Simulation summary

| formula | symmetry | system | measured | theory | computed electronic band gap [eV] |
|---|---|---|---|---|---|
| Ca1 O6 Rh2 Sr1 | C2/m, monoclinic | - | - | HSE06 | 0.00 |
| Cu2 Mn1 S4 Sn1 | Aem2, orthorhombic | at the lattice parameters of Cu2HgSnS4 | unstrained Cu2 Mn1 S4 Sn1 (stannite, I-42m): band gap = 1.59 eV (direct) | PBEsol+DMFT | 0.00 |
| elpasolite Cs2KInF6 | Fm-3m, cubic | - | - | HSE06 | 7.79 |
| O6 Sb1 Sc1 Zn2 | R3, rhombohedral | - | - | r2SCAN | 3.27 |
| Cl8 Sr1 Y2 | P4/mmm, tetragonal | - | - | vdW-DF-C09 | 2.99 |
| Nb2C | P-3m1 | - | NbC0.5 (alloy, orthorhombic): band gap = 0 eV (a metal, no gap) | r2SCAN+rVV10 | 0.00 |
| Co3 Cu1 Ni2 Ta2 | Cmmm, orthorhombic | - | - | HSE12s | 0.00 |
| chalcopyrite AgGaS2 | I-42d, tetragonal | - | band gap = 2.55 eV (chalcopyrite) | GW (G0W0@HSE06) | 2.57 |
| Pt12In2AlGa | I4/mmm | - | - | TM | 0.00 |
| La3 N2 Sn1 | I4/mmm, tetragonal | - | - | SOGGA11 | 0.00 |
| Ni1 Se2 | P6_3mc, hexagonal | - | - | mTASK | 0.00 |
| Nb2 Ta9 | C2/m, monoclinic | - | - | r2SCAN | 0.00 |